DFT results

Formula	Symmetry	Functional	Result
MgRhPd₆ intermetallic	P4/mmm	DFT-r2SCAN	volume 14.9 Å³ per atom
silver cobalt fluoride AgCo₂F₆	P-1	r2SCAN+U	electron mass (at 10° from [11−1]) 2.0 m_e; electron mass (at 18° from [101]) 8.2 m_e; electron mass (at 15° from [1−1−1]) 15 m_e
scandium iridium oxide Sc₆Ir₂O	P2₁/c	DFT-r2SCAN	states at Fermi level with spin-orbit coupling 0.65 per eV per atom; cohesive energy with spin-orbit coupling 5.70 eV/atom
titanium vanadium carbide Ti₂VC₃	Immm	DFT-r2SCAN	bulk modulus 282 GPa
YAu₂Ga₂ intermetallic	P4/nmm	DFT-r2SCAN	mean Bader charge (Y) 1.80 e; mean Bader charge (Au) -1.22 e; mean Bader charge (Ga) 0.32 e
cesium silver thorium selenide CsAgThSe₃	Cmcm	r2SCAN+rVV10	hole mass (along a) 0.42 m_e; hole mass (along c) 1.5 m_e; hole mass (along b) 15 m_e
nickel indium antimonide NiInSb	F-43m	DFT-HSE06	calculated band gap 0.00 eV
rubidium silver bromide RbAg₂Br₃	Cmcm	r2SCAN+rVV10	hole mass (along a) 0.76 m_e; hole mass (along b) 2.1 m_e; hole mass (along c) 6.1 m_e